First-principles data

interstitial Na impurity in hydrogenated silicon carbonitride dielectric (amorphous SiCN:H, [H] = 39 at.%), q = 0, mean over supercells by DFT-r2SCAN (remark: the glass is a bond-switching model; charge or spin leaves the guest in some cells) → Bader charge of Na (at the start of migration) 0.76 e, net spin moment (at the start of migration) 1 μB, distance from Na to its nearest atom (at the start of migration) 2.42 Å, strain energy of the glass (at the start of migration) 1.56 eV
single Na atom on freestanding 1T-ZrS2 monolayer with one S vacancy in the top S layer, adsorption site on approach from below by r²SCAN+rVV10 → Bader charge of Na 0.90 e, shortest Na-S distance 2.74 Å
single Na interstitial in bond-switching amorphous SiO2 of ordinary density, q = 0, mean over supercells by DFT-r2SCAN (remark: the glass is a bond-switching model; charge or spin leaves the guest in some cells) → Bader charge of Na (at the transition state of migration) 0.79 e, net spin moment (at the transition state of migration) 1 μB, distance from Na to its nearest atom (at the transition state of migration) 2.37 Å, strain energy of the glass (at the transition state of migration) 0.20 eV
single interstitial Na atom in a-SiBCN:H with 8% H, charge state q = +1, lowest-energy site per supercell, averaged over supercells by DFT-r2SCAN (remark: the glass is a bond-switching model; the guest binds to a flaw of the glass in some cells) → Bader charge of Na 0.89 e, net spin moment 0 μB
wurtzite ZnO in P63mc, F on O's site next to Na on Zn's site, charge 0, atom: Na with 3 O at 2.16 to 2.18 Å and 1 F at 2.19 Å, part of the defect by DFT-r2SCAN → Bader charge of Na (ground state) 0.85 e
hexagonal gallium nitride (GaN) in P63mc, no. 186, Na interstitial at an extrinsic (0001) SF, defect charge of +1 by DFT-r2SCAN → Bader charge of Na (on the lowest site in or beside the fault) 0.79 e, distance from Na to its nearest atom (on the lowest site in or beside the fault) 2.131 Å, Bader charge of Na (far from the fault) 0.79 e, distance from Na to its nearest atom (far from the fault) 2.131 Å
single Na atom on Se-deficient freestanding monolayer GaSe, one Se atom removed from the top surface, adsorption site on approach from below by r²SCAN+rVV10 → Bader charge of Na 0.89 e, Hirshfeld moment of Na 0.00 μB, net spin moment 1 μB, shortest Na-Se distance 2.87 Å
an extra Na atom in amorphous silicon oxycarbide with 9% C and no H, charge +1, mean over cells' lowest sites by DFT-r2SCAN (remark: the glass is a bond-switching model) → Bader charge of Na 0.92 e, net spin moment 0 μB
Na_Ti in a-TiSi, arithmetic mean over sites by DFT-r2SCAN (remark: a learned potential made the glass) → Bader charge of Na 0.76 e, Bader volume of Na 7.3 Å³, magnetic moment of Na 0.0 μB, distance from Na to its nearest atom 2.69 Å
tetragonal copper dialuminide (CuAl2) in I4/mcm, no. 140, Na diffusing by the vacancy mechanism, occupying the Al lattice site, associated with a missing Al atom by DFT-r2SCAN → Bader charge of Na (at the transition state) 0.76 e, magnetic moment of Na (at the transition state) 0.0 μB, relaxation volume (at the transition state) 2.6 Å³, shortest Na-Cu distance (at the transition state) 2.71 Å, shortest Na-Al distance (at the transition state) 2.94 Å
interstitially incorporated Na in amorphous Al2SiO5, q = +1, mean over supercells by DFT-r2SCAN (remark: a learned potential made the glass) → Bader charge of Na (at the transition state of migration) 0.88 e, net spin moment (at the transition state of migration) 0 μB, distance from Na to its nearest atom (at the transition state of migration) 2.12 Å, strain energy of the glass (at the transition state of migration) 0.79 eV
interstitially incorporated Na in amorphous In2O3, q = +1, mean over supercells by DFT-r2SCAN (remark: a learned potential made the glass) → Bader charge of Na (at the start of migration) 0.85 e, net spin moment (at the start of migration) 0 μB, distance from Na to its nearest atom (at the start of migration) 2.17 Å, strain energy of the glass (at the start of migration) 0.81 eV